DFT results

[G₀W₀@PBEsol] Ti3Co4Zn (R-3m, no. 166), start: PBEsol: G0W0/PBEsol hot-electron lifetime at 2 eV = 5.0 fs, inelastic mean free path λ for electrons at 2 eV from one-shot GW with a PBEsol starting point = 0.9 nm, hole lifetime at 2 eV (G0W0 on PBEsol) = 4.3 fs, hole IMFP at 2 eV from PBEsol-based G0W0 = 0.53 nm, inelastic mean free path λ for electrons at 5 eV from one-shot GW with a PBEsol starting point = 0.9 nm